Calculated properties

RuV3P4 [Cmce] by PBEsol, quasi-harmonic to first order => average linear thermal expansion coefficient at 300 K (PBEsol) 8.3 10⁻⁶/K, linear thermal expansivity α averaged from 300 K to 1000 K using the PBEsol functional 9.4 10⁻⁶/K, mode-averaged Grüneisen parameter at 300 K calculated with the PBEsol functional 1.71